rutile TiO2 with 2 Sc_Ti and 1 V_O per 8-f.u. cell, film orientation: (101), in-plane lattice: clamped to SnO2, space group: P1, configuration: lowest in energy found, axes: ideal rutile cell; r²SCAN+rVV10 (remark: not checked against measurements); a 4.729 Å; cell length b 4.750 Å; cell parameter along the c axis 3.037 Å; volume per formula unit 34.01 Å^3; maximum absolute deviation of the lattice angles α, β, γ from 90° 3.8 °
4-formula-unit SrTiO3 perovskite supercell with 1 Hf substituted for Ti, (001) film commensurately strained to SrRuO3, P4 symmetry, pseudocubic coordinates with a ≤ b; r²SCAN+rVV10 (remark: not checked against measurements; functionals give different space groups; for one orientation of the dopants); a 3.910 Å; cell length b 3.910 Å; cell parameter along the c axis 4.001 Å; volume per formula unit 61.15 Å^3; mean bridging-anion bond angle between neighbouring octahedra 169.9 °